Calculated properties

zirconium(IV) oxide (ZrO₂) (C2/m), (100) slab, 12.6 Å film by rigid-ion Morse (force field) => surface energy per unit area 1.48 J/m2 [expt.: ZrO2 (amorphous): mean surface energy 0.5 J/m² (surface in air, drop solution calorimetry)]
Sc₂InN₃ (C2/m) by hybrid DFT (HSE06) => theoretical widest gap in the density of states around EF 2.083 eV, theoretical occupied-unoccupied gap 2.083 eV